Calculated properties

crystal, space group, functional, result
Ba4Sn2SeS7, P1, PET-OMat-S (machine-learned potential), "GH 12.31 GPa; E_VRH 31.51 GPa; VRH Poisson's ratio 0.280; speed of sound (longitudinal, polycrystalline) 3.148 km/s; transverse sound velocity vt of the polycrystalline aggregate 1.741 km/s; ΘD (elastic) 182.2 K"
Nb5VC6, P-3m1, PET-OMat-S (machine-learned potential), GH 163.7 GPa; E_VRH 412.3 GPa; c11 490.1 GPa; c12 169.6 GPa; c13 195.5 GPa; c33 469.5 GPa
MgScGaS4, Imma, PET-OMAD-S (machine-learned potential), "GH 38.85 GPa; E_VRH 100.3 GPa; VRH Poisson's ratio 0.290; speed of sound (longitudinal, polycrystalline) 6.408 km/s; transverse sound velocity vt of the polycrystalline aggregate 3.483 km/s; ΘD (elastic) 427.7 K"
LuSbS4, C2/c, SevenNet-0 (machine-learned potential), "GH 15.39 GPa; E_VRH 42.66 GPa; VRH Poisson's ratio 0.386; speed of sound (longitudinal, polycrystalline) 3.982 km/s; transverse sound velocity vt of the polycrystalline aggregate 1.715 km/s; ΘD (elastic) 204.4 K"